First-principles data

YNi4Si (Cmmm) by RPA@r2SCAN -> formation energy per atom -0.56 eV atom⁻¹
In$_5$N$_4$P (R3m, no. 160) by r2SCAN+D4 -> formation energy per atom -0.07 eV atom⁻¹
CsTaOCl4 (C2) by DFT (PBEsol) -> formation energy per atom -1.94 eV atom⁻¹
SnO2 (I4/m) by DFT (PBEsol) -> formation energy per atom -1.66 eV atom⁻¹ [measured: SnO2 (rutile, P42/mnm): formation enthalpy = -138.8 kcal/mol]
ZnCd3Se4 (P-43m) by r2SCAN meta-GGA -> formation energy per atom -0.77 eV atom⁻¹
HfAgGa intermetallic (P$\bar{6}$m2, no. 187) by r2SCAN meta-GGA -> formation energy per atom -0.26 eV atom⁻¹
Ba$_2$LuPO$_6$ (Fm$\bar{3}$m, no. 225) by DFT-LDA -> formation energy per atom -3.16 eV atom⁻¹
beryllium zinc sulfide (BeZnS$_2$) (Pmc2$_1$, no. 26) by optB88-vdW -> formation energy per atom -1.11 eV atom⁻¹
Cu$_2$In$_3$ intermetallic (P$\bar{3}$m1, no. 164) by SCAN (remark: doubtful: it includes the strain energy of another functional's geometry) -> formation energy per atom 0.01 eV atom⁻¹
TiAl3-type TaPt$_3$ by RPA@r2SCAN -> formation energy per atom -0.75 eV atom⁻¹
Ba$_2$Au intermetallic (Fm$\bar{3}$m, no. 225) by r2SCAN+SOC -> formation energy per atom -0.54 eV atom⁻¹
ScZnRhO4 (Imma) by HSE06 hybrid DFT -> formation energy per atom -2.14 eV atom⁻¹
Pb$_4$S$_3$O (Pm, no. 6) by rVV10 -> formation energy per atom -0.73 eV atom⁻¹
MoRu intermetallic (P2$_1$/m, no. 11) by DFT (PBEsol) -> formation energy per atom 0.15 eV atom⁻¹
Ba$_2$In$_2$O$_5$ (barium indate) (I$\bar{4}$2m, no. 121) by r2SCAN+D4 -> formation energy per atom -2.29 eV atom⁻¹
MgAg$_2$SiSe$_4$ (I$\bar{4}$2m, no. 121) by HSE06 hybrid DFT -> formation energy per atom -0.63 eV atom⁻¹